When Mg3Si4O10(OH)2 (space group P-1) is calculated with r²SCAN, the ΔE_f is -2.81 eV per atom. Experiment gives Mg3Si4O10(OH)2 (P-1) a formation enthalpy of -5915.9 kJ/mol, or -2.9197 eV/atom (298 K). When the MoPt2-type WPt2 (0 0 1) surface is calculated with PBEsol, the surface energy σ is 2.72 J/m². When MgInAlAs2Te (space group P63mc) is calculated with r2SCAN+rVV10, the ΔE_f is -0.59 eV per atom. When SrPtSi4O10 (space group P4/ncc) is calculated with HSE06, the ΔE_f is -2.67 eV per atom. When Nb5V7O30 (space group P2) is calculated with r2SCAN+rVV10, the ΔE_f is -2.70 eV per atom. When Au (space group Pm-3n) is calculated with r2SCAN+rVV10, the density is 18.33 g/cm^3, the formation energy with respect to competing phases is 137 meV per atom, the cohesive energy is 3.68 eV per atom and the DOS at the Fermi level is 0.27 per eV per atom. When Au (Fm-3m) is measured, the density is 19.32 g/cm³ (cast) and the cohesive energy is 3.82 eV per atom (heat of atomization). We ran r²SCAN on Fe5Co3 (space group Im-3m) and found that its current spin polarisation (positive for majority spin) is 95 %, its ω_p,min over all directions is 6.13 eV, its maximum plasma frequency over all directions is 6.13 eV, its resistivity–mean free path product is 13.6 10⁻¹⁶ Ω m², its resistivity–mean free path product along the most favorable axis is 13.6 10⁻¹⁶ Ω m² and its worst-axis ρλ product is 13.6 10⁻¹⁶ Ω m². We ran r2SCAN+rVV10 on Be8Hf9Te8 (space group Pmm2) and found that its V/N is 20.2 Å^3/atom. When the point defect H_i in CdZn2BeTe4 (space group Pmn21) is calculated with the study of a defect (r2SCAN+rVV10, against HSE06's band edges), the ΔH_f of the defect at E_F = E_VBM + E_g/2 in its most favorable growth limit is 1.69 eV. When the TbCu2Si2 (1 0 3) surface (space group I4/mmm) is calculated with r²SCAN, the surface energy σ is 1.44 J/m². We ran r2SCAN+U on Ca2Cu6Pt7AuO24 (space group P-1) and found that its formation energy with respect to competing phases is 56 meV per atom. We ran an optimally tuned hybrid with spin-orbit coupling on In8SeS5Cl6 (space group Cm) and found that its calculated electronic band gap is 3.05 eV.